With HSE12s, we obtain for MgLa2Y (P4mm) an electronic DOS in a window of about ±0.4 eV centered on the Fermi energy of 1.153 states/eV per atom.